Computed values

Q: What does DFT-r2SCAN give for NbMnNi2 (Fm-3m)?
A: The density is 8.21 g/cm³, the cohesive energy is 4.88 eV/atom and the states at Fermi level is 0.836 per eV per atom.

Q: What does DFT-r2SCAN give for Co2NiB3 (P21/m)?
A: The formation energy is -0.28 eV per atom.

Task: estimate the r²SCANh result for Rb2Sr2Te2O9 (P-3m1).
Answer: volume 14.6 Å³ per atom

Q: What does r²SCAN+rVV10 with independent particles and G0W0's gap, at long wavelengths give for Y2ScH3Te3 (P-62m) (gap: G0W0, wavelength: 480, thickness: 500)?
A: The long-wave refractive index by independent particles is 3.08 and the long-wave birefringence by independent particles is 0.172.

Q: What does DFT-r2SCAN give for Ba5O2(O2)3 (I4/mmm)?
A: The density is 5.62 g/cm³ and the cohesive energy is 4.79 eV/atom.

Task: estimate the r²SCAN+rVV10 result for Tl3Be2Br11 (P321).
Answer: formation energy -0.80 eV per atom

Task: estimate the LAK result for SrZn5P4 (I-4m2).
Answer: density 4.52 g/cm³ and energy above competing phases 85 meV/atom

Task: estimate the r²SCANh result for KNO (P-1).
Answer: calculated band gap 3.71 eV

Task: estimate the r²SCAN+rVV10 result for PbBiTe4 (P-3m1).
Answer: volume 34.4 Å³ per atom

Task: estimate the r²SCAN+U result for Mn3O4F (Cmcm).
Answer: volume 12.0 Å³ per atom

Q: What does r²SCAN+U give for AlVMo2O6 (R32)?
A: The calculated band gap is 1.58 eV.

Q: What does DFT-r2SCAN give for Co2Mn3O8 (R-3m)?
A: The net magnetic moment is 0.23 μB per atom.

Q: What does DFT-PBE give for CsAuCl4 (I4/mcm)?
A: The calculated band gap is 1.72 eV.

Q: What does DFT-r2SCAN give for NaCuNb2S4 (P-6m2)?
A: The net magnetic moment is 0.00 μB per atom.

Task: estimate the DFT-r2SCAN result for NpCoB4 (I4/mmm).
Answer: density 9.41 g/cm³, energy above competing phases -14 meV/atom, cohesive energy 6.16 eV/atom and states at Fermi level 0.40 per eV per atom

Task: estimate the r²SCAN+rVV10 result for LuBr2F (P63/mmc).
Answer: formation energy -2.83 eV per atom

Task: estimate the DFT-HSE06 result for Ru2HfSi (Fm-3m).
Answer: calculated band gap 0.84 eV

Q: What does DD-r²SCANH with spin-orbit coupling give for Rb2HfOF4 (C2/m)?
A: The calculated band gap is 9.43 eV.

Task: estimate the DFT-r2SCAN result for Zr4C3O (Pm-3m).
Answer: calculated band gap 0.00 eV

Q: What does DFT-r2SCAN give for La2Rh9B6 (P6/mmm)?
A: The density is 8.94 g/cm³, the energy above competing phases is -84 meV/atom, the cohesive energy is 6.24 eV/atom and the states at Fermi level is 0.22 per eV per atom.

Q: What does DFT-r2SCAN give for zeta-Ta4C3 (R-3m)?
A: The volume is 12.3 Å³ per atom.

Task: estimate the r²SCAN+rVV10 result for NaYSi2O4(OH)4 (P21).
Answer: density 3.32 g/cm³, energy above competing phases 17 meV/atom and cohesive energy 5.34 eV/atom

Q: What does DFT-PBE give for HfSbNS (P-1)?
A: The formation energy is -1.00 eV per atom.

Q: What does PBE0 give for Na2LiRhH4 (I4/mmm)?
A: The calculated least direct gap is 1.40 eV and the density is 3.06 g/cm³.